DFT results

Task: estimate the hybrid DFT (HSE06) result for alpha-LiAlH4 [P21/c].
Answer: calculated lowest direct bandgap 6.05 eV

Task: estimate the hybrid DFT (HSE06) result for NaInTe2 [I4/mcm].
Answer: calculated lowest direct bandgap 1.53 eV